formula	symmetry	case	theory	remark	result
Ru3Rh2CoAl6	Immm	(0 0 1) surface plane, 12.5 Å thick layer	HSE03	doubtful: it includes the strain energy of another functional's geometry	surface energy 2.40 J/m²
MgSc3Ir2	P4/mmm	substitutional Ca on the Mg site (Ca(Mg)), site fraction 1/4	r²SCAN+SOC	-	density of states within about 0.4 eV of the Fermi level 0.538 states/eV per atom